formula  system  method  remark  energy of a triplet state above the singlet [eV]
isolated slab with 6 metal-atom layers built from bulk P42/nmc HfO2 in the (110) orientation  3.6 × 3.6 × 5.2 Å cell setting, surface peroxide formed by adding 1 O per face per 26 Å² cell  r2SCAN+rVV10  not checked against measurements; only metastable; rough  3.9
a free-standing (001) film of 4 cation layers cut from polar orthorhombic (Pca21) Hf0.5Zr0.5O2  polar axis c, Hf and Zr in alternate planes, with 1 × (F⁻ added on the positive face and O replaced by F on the negative face) per 26 Å² cell  r2SCAN+rVV10  not checked against measurements; rough  4.6